Calculated properties

Q: What does HSE06 give for Sc on Hf's site next to W on Hf's site in monoclinic HfO2 (space group P21/c) (charge +2, spin 1/2, about C1 symmetry, nucleus: W with 7 O at 1.85 to 2.25 Å, part of the defect, 3.66 Å from the atom with the most spin) (remark: transition-metal guests' couplings missed their lab check; the PAW potential made test molecules' isotropic parts too large; the isotropic part lacks core polarization; in a test radical the isotropic part was over 25% off the all-electron value)?
A: The isotropic hyperfine parameter a for ¹⁸³W is -0.95 MHz.